formula, case, functional, remark, quadrupole coupling C_Q of ⁶⁷Zn [MHz], field-gradient asymmetry η
"InGaZnO4 (amorphous, quench rate = 270 K/ps)", "Zn atom (bonded to 4 O; 3.58 Å from the defect) at an O vacancy holding one H (charge -1; as H on metal; the missing O was bonded to 2 In, 1 Ga and 1 Zn; nearest metals Zn at 1.8 Å, In at 1.8 Å, Ga at 1.9 Å, In at 2.7 Å and Ga at 3.3 Å)", r2SCAN, "such values missed their lab check; a learned potential made the glass; it may ionize in a larger cell; metals trap two of the electrons, and in HSE06 such forms are almost never as stable as charge +1; includes a lasting rearrangement of the glass", 33.6, 0.81